At the PBEsol+D3(BJ) level, Na substituting for K in Cs5KBi2 (space group P-6m2) (1 in 4) shows a computed gap between the highest occupied and lowest unoccupied levels of 0.000 eV.